Calculated properties

r²SCAN gives a 180° domain wall of (010) orientation in HfO₂ in its polar orthorhombic Pca2_1 structure (tetragonal distortion pattern preserved, polar layers aligned, strain perpendicular to the polar axis of -1.5% along a and 0% along b) (remark: not checked against measurements) a domain wall energy of 416.1 mJ/m², an energy barrier for collective wall migration by one step (O remains in its cation tetrahedron) of 61.9 mJ/m² and a polarization discontinuity across the wall, O retained in its cation tetrahedron of 109.4 μC cm⁻².
r²SCAN gives w-ZnS with a 180° domain wall on (101̄0) ((10-10) inversion domain boundary, IDB* structure, εxx = εyy = -2% with z ∥ c) (remark: not checked against measurements) a domain wall energy of 180.7 mJ/m², an activation energy per unit area for moving the entire domain wall one step of 284.4 mJ/m² and a polarization jump across the domain wall of 134.4 μC cm⁻².